Compound; Space group; System; Method; Remark; Result
(110) MnPt3Cu surface; Cmcm, #63; 7.6 Å film; DFT-r2SCAN; not the ground state; surface energy 2.10 J/m²
In2Ga2Al2AsSb5; P1, #1; -; DFT-HSE06; -; formation energy -0.27 eV per atom
Ca4Ir4Ru3Au; P2/m, #10; -; DFT-PBEsol; -; "transverse speed of sound in a polycrystal 2.139 km/s; elastic Debye temperature 275.1 K"
BaSc2As2; I4/mmm, #139; -; DFT-PBEsol; -; "density of states within about 0.2 eV of the Fermi level 0.998 states/eV per atom; shear modulus (Hill average) 24.79 GPa; Young's modulus (Hill average) 62.84 GPa; elastic constant C11 91.27 GPa; elastic constant C12 29.87 GPa; elastic constant C13 26.42 GPa"
CaMg3Ti4O12; Pm, #6; -; rigid-ion Morse (force field); -; "shear modulus (Hill average) 102.3 GPa; Young's modulus (Hill average) 258.6 GPa; highest zone-centre vibration of the computed cell 841.5 cm⁻¹; Poisson's ratio (Hill average) 0.264; longitudinal speed of sound in a polycrystal 8.976 km/s; transverse speed of sound in a polycrystal 5.087 km/s"
HfRuPtSi2; I-4m2, #119; -; DFT-r2SCAN; -; formation energy -0.83 eV per atom
Y2IrRh; Fm-3m, #225; Au substituting for Ir, 1 in 8; DFT (LDA); -; density of states within about 0.4 eV of the Fermi level 0.446 states/eV per atom
CuSnBiSe3; P21/m, #11; neutral vacant Sn site, 24-atom cell; DFT-r2SCAN; -; computed gap between filled and empty levels 0.000 eV
(11-20) Hf2CSe surface; R3m, #160; 8.4 Å film; DFT-r2SCAN; -; "mean distance to the nearest neighbour 2.312 Å; distance between the film's outermost nuclei 7.751 Å; shortest distance between two atoms 2.129 Å"
Ca6PdAu5; Cmmm, #65; -; DFT-r2SCAN; -; "lattice constant a 5.078 Å; lattice constant b 15.23 Å; lattice constant c 7.178 Å; density 7.966 g/cm³; mean distance to the nearest neighbour 3.087 Å; shortest distance between two atoms 3.071 Å"
BaTeI; Immm; (010) surface, 16.2 Å film; DFT-PBEsol; -; ionization energy 4.71 eV
W2RuNi; I4/mmm; -; MACE-MPA-0 (machine-learned potential); -; "shear modulus (Hill average) 121.9 GPa; Young's modulus (Hill average) 324.3 GPa; elastic constant C11 428.8 GPa; elastic constant C12 288.2 GPa; elastic constant C13 236.4 GPa; elastic constant C33 474.9 GPa"